First-principles data

crystal	symmetry	system	functional	remark	result
bilayer of GaSe-type Ga2SSe (Se-Ga-Ga-S from the bottom) on GaS sliding from AbbA BaaB to AbbA CbbC stacking	-	sites lettered from the bottom, anions in capitals, strained to a common lattice	rev-vdW-DF2	not checked against measurements; sensitive to the choice of valence shells	interlayer binding energy (in AbbA BaaB stacking) 15.73 meV/Å²; sliding barrier height leaving AbbA BaaB stacking 12.67 meV per unit cell; sliding barrier per area (out of AbbA BaaB stacking) 1.101 meV/Å²; barrier to interlayer sliding starting from AbbA CbbC stacking 12.09 meV per unit cell; peak interlayer shear stress (out of AbbA BaaB stacking) 253 MPa
diamond cubic Si	Fd-3m	interstitial C next to interstitial N, net spin 1 μB at charge 0 and 0 μB at charge -1	HSE06	such energies were too low in their lab check	vertical optical emission energy, conduction band to defect, charge 0 before capture 0.19 eV; vertical electron photoionization energy of the defect in charge state -1 0.37 eV; vertical PL energy, valence band hole captured by the defect at q = -1 0.77 eV; E_abs for hole photoemission to the valence band from q = 0 (vertical) 0.95 eV
amorphous In-Ga-Zn oxide (In:Ga:Zn = 4:1:1)	-	In atom (bonded to 6 O; 3.89 Å from the defect) at an O vacancy (charge 0; the missing O was bonded to 2 In, 1 Ga and 1 Zn; nearest metals Zn at 1.7 Å, Ga at 1.7 Å, In at 2.4 Å, In at 2.4 Å and Ga at 3.3 Å)	LAK on r2SCAN geometries	such values missed their lab check, which had only other elements; a learned potential made the glass	¹¹⁵In C_Q -174 MHz
amorphous In-Ga-Zn oxide (In:Ga:Zn = 2:1:2)	-	O atom (bonded to 2 In, 1 Ga and 1 Zn; 3.95 Å from the defect) at an O vacancy (charge +2; the missing O was bonded to 1 In, 1 Ga and 1 Zn; nearest metals Zn at 2.7 Å, Zn at 2.7 Å, Ga at 2.8 Å, In at 3.1 Å and Ga at 3.6 Å)	LAK on r2SCAN geometries	such values missed their lab check; a learned potential made the glass; includes a lasting rearrangement of the glass	C_Q (e²qQ/h) of ¹⁷O -2.03 MHz
tetragonal PTO	P4mm, no. 99	Re_{Pb} defect	DD-RSH-CAM	spin-orbit coupling matters here, and is left out; less sure for a partly filled d or f shell	transition level ε(+4/+2) measured from the VBM 1.86 eV; transition level ε(+4/+2) measured down from the CBM 2.00 eV; transition level ε(-2/-3) measured from the VBM 3.43 eV; transition level ε(-2/-3) measured down from the CBM 0.43 eV
AlH(CH3)Cl adsorbed on Al/Ru-terminated RuAl(110)	-	-	r2SCAN+rVV10//rev-vdW-DF2	the same calculation in rev-vdW-DF2 missed its lab check on binding energies; the slab's lower magnetic state isn't used	ΔG of adsorption at 200 °C and a pressure of 10 Pa, harmonic adsorbate model -1.97 eV; ΔG of adsorption at 300 °C and a pressure of 10 Pa, harmonic adsorbate model -1.71 eV; ΔG of adsorption at 400 °C and a pressure of 10 Pa, harmonic adsorbate model -1.46 eV
gas-phase oxidative addition MoHCp(CO)2 + SiH2Cl2 → MoH2(SiHCl2)Cp(CO)2	-	-	ωB97X-D3(BJ)	the bond is only partly broken in the product	separation in the product of the silicon and hydrogen atoms whose bond was cleaved 1.92 Å; Mayer bond order between the formerly bonded Si and H atoms in the product 0.25; r(Mo–Si) for the bond formed in the product 2.48 Å; MBO of the newly formed Mo–Si bond in the product 0.80; r(Mo–H) for the bond formed in the product 1.71 Å; MBO of the newly formed Mo–H bond in the product 0.59
fluorinated monoclinic HfO2(-111), with 18.3 F per nm²	-	one impact of a neutral 50 eV Ar atom, incident along the normal, aimed at a point 0.1 Å from the middle of the widest gap between the top atoms, on a line that passes 1.73 Å from F 1.0 Å above the top and 1.85 Å from F 0.3 Å above the top, slab at 0 K	r2SCAN+rVV10 on r2SCAN geometries	not checked against measurements; one trajectory, not a mean	energy of the relaxed post-impact slab and all outgoing species at rest, relative to the initial slab plus the isolated projectile 2.32 eV
Rh(CH2CHCH2)(CO)2* → Rh(CO)2* + CH2CHCH2* step on MnP-type RhSi(011) (setting b < a < c) with Si termination and 12.6 Si atoms nm⁻² of precoverage	-	1.58 nm² cell	RPBE//rev-vdW-DF2	an adsorbed state may be short-lived; the search may have missed a lower arrangement of the layer	reaction barrier measured from the adsorbed reactant 0.02 eV
a-Zn2SiO4	-	reaction Si-O + H2 → Si-H + H-O of one molecule with one Si-O bond, at one 1.6 Å bond picked for a low transition state, with the attacked Si bonded to 4 O, and the leaving O to 1 Si and 1 Zn at an angle of 109° to the bond	PBE0-D3(BJ) on r2SCAN+rVV10 geometries	barely checked against measurements; a learned potential made the glass; probably about 0.2 eV too low, to judge by coupled cluster on molecules; the search is unsure in glasses with a metal; reducing the cations instead may be far more favourable; the highest of 2 saddles; includes the molecule's move from another atom, where it may react more easily; a higher saddle may lie on the way	ΔE‡ relative to the molecule's lowest minimum beside the bond 1.23 eV
hexagonal lanthana	P-3m1, no. 164	(Hf_{La} + V_{O}) complex, charge -3, spin 1, on the O site with 4 La at a mean 2.39 Å, about Cs symmetry, nucleus: La with 6 O at 2.38 to 3.01 Å, with the most spin	PBEsol on HSE06 geometries	the ground state is unsure	spin density integrated over the atom's Voronoi cell 0.347 electrons
supported Pt_3 cluster on a single layer of MoTe2	-	lowest form found, unreacted with the surface	PBEsol	the same calculation in r2SCAN+rVV10 missed its lab check; the program warned about an electronic state	average energy per atom needed to remove all atoms of the cluster from the surface to vacuum as free atoms 4.30 eV
atomic H adsorbed on Ni-terminated δ-Ni2Si(100) (axes b < a < c) precovered with 5.7 Cl per nm²	-	1.05 nm² cell	rev-vdW-DF2	-	sum of net atomic Bader charges over the adsorbate -0.19 e; work-function difference between the surface with and without the adsorbate -0.05 eV; largest harmonic frequency of the adsorbed species 1341 cm^-1
reaction of SiF3(CH2CH3) with H2O in water to give CH3(CH3) and SiF3(OH)	-	undissociated molecules at 1 mol/L in pure water, no explicit solvent	LC-ωPBE-D3(BJ)/SMD//B3LYP-D4	checked against only a few measurements	reaction free energy at 25 °C -84.1 kJ mol⁻¹
amorphous InGaZnO4 with a surface OH density of 6.9 nm⁻²	-	band of the O-H stretch of weakly hydrogen-bonded OH bonded to Ga (one mode per cell) at the reacting site before the step O-H* + O-AlMe2* → (O)2AlMe* + CH4 (earlier: AlMe3 monomer binds at O-H and loses Me as CH4), 1.2 nm² cell	r2SCAN+rVV10	not checked against measurements; one small patch, and a learned potential made the glass; noisy force constants	infrared band strength per cell for out-of-plane polarisation 17 km/mol
diamond(100)-(2×1) with 1 H per dimer carbon (2 per dimer)	-	etch step (*C)2(*CH)CH + H2O(g) → (*C)(*CH)CH(OH) + *CH (H2O breaking the C-C back bond), 1.01 nm² cell	transition-state theory on HSE06-D3(BJ)//r2SCAN+rVV10 with a ωB97M-V cluster correction	r2SCAN+rVV10 missed its lab check on barriers	log₁₀[r(1 Torr, 25 °C)/s⁻¹] for reaction from the gas phase (r per free site) -90.1; log₁₀[r(1 Torr, 250 °C)/s⁻¹] for reaction from the gas phase (r per free site) -50.1; log₁₀[r(1 Torr, 600 °C)/s⁻¹] for reaction from the gas phase (r per free site) -28.6; log10 of the rate constant in s⁻¹ for reaction from the adsorbed state at 25 °C -83.8